DFT results

| crystal | symmetry | system | functional | result | experiment |
|---|---|---|---|---|---|
| scandium nitride (ScN) | P-6m2 | - | HSE | calculated energy band gap 0.9 eV | ScN (Fm-3m): band gap 0.9 eV |
| cadmium ferrite (CdFe₂O₄) | I4₁/amd | +4.5% [110]/[001] shear strain | GGA-PBEsol | maximum site-projected spin moment 3.655 μB; strain energy 4.194 meV per atom; shear stress 2.600 GPa | - |